Computed values

Compound, Space group, System, Theory, Result
Mo3Ta5, "C2/m, No. 12", "(010) slab, 6.4 Å thick film", r2SCAN, mean distance to the nearest neighbour 2.595 Å; distance between the film's outermost nuclei 4.698 Å; shortest distance between two atoms 2.444 Å
Pt2YMg, "Fm-3m, No. 225", "(110) slab, 7.0 Å thick film", r2SCAN, mean distance to the nearest neighbour 2.802 Å; distance between the film's outermost nuclei 4.852 Å; shortest distance between two atoms 2.732 Å
copper(II) cyanamide, "Cmcm, No. 63", "isolated sheet, 1 monolayer", r2SCAN+D3(BJ), mean distance to the nearest neighbour 1.405 Å; height between the outermost atoms 0.000 Å; lattice constant a 2.924 Å; lattice constant b 5.026 Å
PdSrTe, "I4_1md, No. 109", "(110) slab, 4.7 Å thick film", HSE06, mean distance to the nearest neighbour 2.771 Å; distance between the film's outermost nuclei 3.731 Å; shortest distance between two atoms 2.586 Å
OsRb2F6, "Fm-3m, No. 225", "(111) slab, 14.9 Å thick film", r2SCAN, mean distance to the nearest neighbour 2.181 Å; distance between the film's outermost nuclei 12.11 Å; shortest distance between two atoms 1.946 Å
PbCuY, "P6_3mc, No. 186", "(10-10) slab, 7.9 Å thick film", r2SCAN, mean distance to the nearest neighbour 2.777 Å; distance between the film's outermost nuclei 6.955 Å; shortest distance between two atoms 2.679 Å
M-type gadolinium orthotantalate, -, "(110) slab, 14.4 Å thick film", PBEsol, mean distance to the nearest neighbour 1.964 Å; distance between the film's outermost nuclei 13.39 Å; shortest distance between two atoms 1.845 Å
Ga2NiBa, "R-3m, No. 166", "(10-10) slab, 7.2 Å thick film", r2SCAN, mean distance to the nearest neighbour 2.598 Å; distance between the film's outermost nuclei 6.054 Å; shortest distance between two atoms 2.299 Å